First-principles data

* h-BN (space group P63/mmc), vacancy of N next to interstitial H, at the measured lattice, charge +1, spin 1/2, about Cs symmetry, nucleus: B with 3 N at 1.43 to 1.47 Å, 2.43 Å from the atom with the most spin, mean of 2 alike: r2SCAN on HSE06 geometries (remark: this charge is never the stable one) quadrupole coupling eQVzz/h of ¹¹B 3.66 MHz, net spin on the atom (in its Voronoi cell) 0.011 electrons